DFT results

amorphous In-Ga-Zn-O (In:Ga:Zn = 4:1:1), In atom (bonded to 4 O and 1 H; to 5 O without the defect; 2.17 Å from the defect) at an O vacancy holding one H (charge +1; as H on metal; the missing O was bonded to 3 In; nearest metals In at 2.1 Å, In at 2.2 Å, In at 2.2 Å, In at 3.0 Å and In at 3.5 Å)
functional: LAK on r²SCAN geometries
remark: such values missed their lab check, which had only other elements; a learned potential made the glass
¹¹⁵In quadrupole coupling C_Q (eQV_zz/h): -231 MHz

amorphous In-Zn oxide (In:Zn = 5:1), In atom (bonded to 4 O; to 5 O without the defect; 2.47 Å from the defect) at an O vacancy (charge +2; the missing O was bonded to 4 In; nearest metals In at 2.0 Å, In at 2.5 Å, In at 2.9 Å, In at 3.0 Å and Zn at 3.2 Å)
functional: HSE06 on r²SCAN geometries
remark: such values missed their lab check, which had only other elements; a learned potential made the glass; includes a lasting rearrangement of the glass
¹¹⁵In quadrupole coupling C_Q (eQV_zz/h): 200 MHz

amorphous In2O3, In atom (bonded to 6 O; 3.95 Å from the defect) at an O vacancy (charge 0; the missing O was bonded to 4 In; nearest metals In at 1.9 Å, In at 2.0 Å, In at 2.4 Å, In at 2.5 Å and In at 3.6 Å)
functional: DFT (r2SCAN)
remark: such values missed their lab check, which had only other elements; a learned potential made the glass; it may ionize in a larger cell
¹¹⁵In quadrupole coupling C_Q (eQV_zz/h): -100 MHz
quadrupolar asymmetry: 0.75

In-Zn-O in the amorphous phase (In:Zn at. ratio 2:1), In atom (bonded to 6 O at 2.14 to 2.28 Å) (the lower in coupling of 2 such), undefected host, quenched structure no. 6
functional: DFT (r2SCAN)
remark: such values missed their lab check, which had only other elements; a learned potential made the glass
¹¹⁵In quadrupole coupling C_Q (eQV_zz/h): -134 MHz
quadrupolar asymmetry: 0.31

amorphous In-Ga-Zn-O (In:Ga:Zn = 2:1:3), In atom (bonded to 6 O; 3.14 Å from the defect) at an O vacancy holding one H (charge +1; as H on metal; the missing O was bonded to 2 In and 2 Zn; nearest metals Zn at 1.8 Å, In at 2.0 Å, In at 2.5 Å, Zn at 2.7 Å and In at 3.5 Å)
functional: DFT (r2SCAN)
remark: such values missed their lab check, which had only other elements; a learned potential made the glass; the sign means little, as η is near 1
¹¹⁵In quadrupole coupling C_Q (eQV_zz/h): -118 MHz
quadrupolar asymmetry: 0.97

amorphous In-Ga-Zn oxide (In:Ga:Zn = 5:1:3), In atom (bonded to 6 O; 3.48 Å from the defect) at an O vacancy with one H 3.8 Å away (charge -1; as H on metal; the missing O was bonded to 1 Ga and 2 Zn; the metals nearest to the vacant site are In at 1.6 Å, In at 1.8 Å, Zn at 1.9 Å, Zn at 3.5 Å and In at 3.6 Å)
functional: DFT (r2SCAN)
remark: such values missed their lab check, which had only other elements; a learned potential made the glass; it may ionize in a larger cell; metals trap two of the electrons, and in HSE06 such forms are almost never as stable as charge +1
¹¹⁵In quadrupole coupling C_Q (eQV_zz/h): 263 MHz
quadrupolar asymmetry: 0.54

amorphous In-Ga-Zn-O (In:Ga:Zn = 1:2:1), In atom (bonded to 6 O; 2.84 Å from the defect) at interstitial H (charge +1; as a hydroxyl; nearest metals In at 2.6 Å, Zn at 2.7 Å, In at 2.8 Å, Zn at 2.9 Å and In at 3.0 Å)
functional: LAK on r²SCAN geometries
remark: such values missed their lab check, which had only other elements; a learned potential made the glass
¹¹⁵In quadrupole coupling C_Q (eQV_zz/h): 93 MHz

amorphous In-Ga-Zn-O (In:Ga:Zn = 4:2:3), In atom (with a share of the trapped electrons; neighbours O at 2.08, 2.10, 2.11 and 2.20 Å; nearest metal In at 2.86 Å; 2.07 Å from the defect) at an O vacancy (charge 0; the missing O was bonded to 2 In and 1 Zn; nearest metals In at 1.8 Å, Zn at 2.0 Å, In at 2.1 Å, In at 3.5 Å and Ga at 3.5 Å)
functional: LAK on r²SCAN geometries
remark: such values missed their lab check, which had only other elements; a learned potential made the glass
¹¹⁵In quadrupole coupling C_Q (eQV_zz/h): 132 MHz
quadrupolar asymmetry: 0.38

amorphous In-Ga-Zn-O (In:Ga:Zn = 3:2:1), In atom (neighbours O at 2.05, 2.11, 2.11, 2.13 and 2.28 Å; nearest metal Ga at 2.84 Å; 2.27 Å from the defect) at an O vacancy (charge +2; the missing O was bonded to 1 In, 2 Ga and 1 Zn; nearest metals In at 2.3 Å, Ga at 2.3 Å, Ga at 2.4 Å, Zn at 2.9 Å and Ga at 3.0 Å)
functional: HSE06 on r²SCAN geometries
remark: such values missed their lab check, which had only other elements; a learned potential made the glass
¹¹⁵In quadrupole coupling C_Q (eQV_zz/h): 303 MHz
quadrupolar asymmetry: 0.36

amorphous In-Ga-Zn oxide (In:Ga:Zn = 2:1:1), In atom (bonded to 6 O; 2.68 Å from the defect) at an O vacancy holding two H (charge +2; as one H on metal and a hydroxyl; the missing O was bonded to 1 In, 2 Ga and 1 Zn; nearest metals Ga at 1.7 Å, Zn at 2.0 Å, In at 2.2 Å, Ga at 2.9 Å and In at 3.8 Å)
functional: DFT (r2SCAN)
remark: such values missed their lab check, which had only other elements; a learned potential made the glass
¹¹⁵In quadrupole coupling C_Q (eQV_zz/h): -197 MHz
quadrupolar asymmetry: 0.62

In-Ga-O in the amorphous phase (In:Ga at. ratio 3:1), In atom (bonded to 5 O and 1 H; to 6 O without the defect; 2.03 Å from the defect) at an O vacancy holding one H (charge -1; as H on metal; the missing O was bonded to 3 In and 1 Ga; nearest metals In at 1.9 Å, In at 2.0 Å, Ga at 2.1 Å, In at 2.7 Å and Ga at 3.7 Å)
functional: DFT (r2SCAN)
remark: such values missed their lab check, which had only other elements; a learned potential made the glass; it may ionize in a larger cell; metals trap two of the electrons, and in HSE06 such forms are almost never as stable as charge +1
¹¹⁵In quadrupole coupling C_Q (eQV_zz/h): -263 MHz
quadrupolar asymmetry: 0.61

amorphous In-Ga-Zn oxide (In:Ga:Zn = 1:4:1), In atom (bonded to 5 O; to 6 O without the defect; 2.70 Å from the defect) at an O vacancy (charge 0; the missing O was bonded to 3 In and 1 Ga; nearest metals Ga at 1.6 Å, In at 1.8 Å, In at 2.6 Å, In at 2.7 Å and Ga at 3.2 Å)
functional: HSE06 on r²SCAN geometries
remark: such values missed their lab check, which had only other elements; a learned potential made the glass; the sign means little, as η is near 1
¹¹⁵In quadrupole coupling C_Q (eQV_zz/h): -139 MHz

amorphous In-Ga-Zn-O (In:Ga:Zn = 2:1:2), In atom (bonded to 5 O at 2.15 to 2.27 Å), undefected host, quenched structure no. 6
functional: HSE06 on r²SCAN geometries
remark: such values missed their lab check, which had only other elements; a learned potential made the glass
¹¹⁵In quadrupole coupling C_Q (eQV_zz/h): 207 MHz

amorphous In-Ga-Zn oxide (In:Ga:Zn = 3:1:1), In atom (bonded to 5 O; 3.31 Å from the defect) at interstitial H (charge +1; as a hydroxyl; nearest metals In at 2.3 Å, In at 2.6 Å, In at 2.7 Å, In at 2.9 Å and In at 3.3 Å)
functional: HSE06 on r²SCAN geometries
remark: such values missed their lab check, which had only other elements; a learned potential made the glass; includes a lasting rearrangement of the glass
¹¹⁵In quadrupole coupling C_Q (eQV_zz/h): 346 MHz

In-Zn-O in the amorphous phase (In:Zn at. ratio 1:3), In atom (bonded to 5 O; 3.56 Å from the defect) at an O vacancy holding one H (charge -1; as H on metal; the missing O was bonded to 1 In and 3 Zn; nearest metals Zn at 1.3 Å, In at 2.0 Å, Zn at 2.1 Å, Zn at 2.3 Å and Zn at 3.1 Å)
functional: LAK on r²SCAN geometries
remark: such values missed their lab check, which had only other elements; a learned potential made the glass; it may ionize in a larger cell; metals trap two of the electrons, and in HSE06 such forms are almost never as stable as charge +1
¹¹⁵In quadrupole coupling C_Q (eQV_zz/h): 121 MHz

In-Ga-O in the amorphous phase (In:Ga at. ratio 1:1), In atom (bonded to 5 O; 3.86 Å from the defect) at interstitial H (charge -1; as a hydroxyl; nearest metals In at 2.4 Å, Ga at 2.6 Å, In at 2.8 Å, Ga at 3.1 Å and Ga at 3.3 Å)
functional: HSE06 on r²SCAN geometries
remark: such values missed their lab check, which had only other elements; a learned potential made the glass; metals trap two of the electrons, and in HSE06 such forms are almost never as stable as charge +1
¹¹⁵In quadrupole coupling C_Q (eQV_zz/h): -175 MHz